Q: What does r²SCAN+rVV10 give for R-3m Bi(01-12) on Pmc21 ScAlN2(110) [wurtzite (10-10)]?
A: The shortest distance across is 2.35 Å and the interface dipole is 0.824 eV.

Task: estimate the r²SCAN+rVV10 result for a TiAl (110)/cubic CuI (110) junction.
Answer: shortest distance across 2.53 Å and interface dipole -0.413 eV

Q: What does r²SCAN+rVV10 give for P6/mmm ThIr5(10-10) on P-1 HfZrO4(101) [baddeleyite (-101)]?
A: The shortest distance across is 2.17 Å and the interface dipole is -0.159 eV.

Task: estimate the r²SCAN+rVV10 result for Fd-3m ZrMo2(111) on Fm-3m ZrO2(111).
Answer: shortest distance across 2.15 Å and interface dipole -0.277 eV

Task: estimate the r²SCAN+rVV10 result for P63/mmc Tm(0001) on Pnma Ca3SiO(110).
Answer: shortest distance across 2.87 Å and interface dipole 0.371 eV

Q: What does r²SCAN+rVV10 give for a V$_{2}$AlC (0001)/trigonal La$_{2}$O$_{3}$ (0001) junction?
A: The shortest distance across is 2.03 Å and the interface dipole is 2.91 eV.

Task: estimate the r²SCAN+rVV10 result for a TmIn$_{3}$ (100)/Ge (100) junction.
Answer: shortest distance across 2.74 Å and interface dipole -0.818 eV

Task: estimate the r²SCAN+rVV10 result for Fm-3m Au(111) on Cmcm AgCuS(001).
Answer: shortest distance across 2.44 Å and interface dipole 0.0296 eV